First-principles data

With HSE06-D3(BJ)//r²SCAN+rVV10, we obtain for the reaction OH* + MeSO3H → O3SMe* + H2O (surface group's replacement) on non-crystalline SiO₂ with 4.1 surface OH per nm² (lateral cell area of 1.45 nm²) (remark: not checked against measurements; one patch of a glass that a learned potential made) an activation barrier (from the adsorbed state) of 0.95 eV, a transition-state energy (relative to the separated reactants) of -0.26 eV and a reverse barrier (from the adsorbed products) of 0.75 eV.